crystal	symmetry	case	method	remark	surface energy γ [J/m²]
Nb6Zr7N15(0 0 1) slab	C2/m	-	r2SCAN	-	1.44
Os2TaIn	Fm-3m	(331) surface	r2SCAN	-	2.57
Zr6N5(1 3 1) slab	C2/m	-	r2SCAN	-	1.56
CeGeAsO6(10-11) slab	P312	-	r2SCAN	may be polar	1.09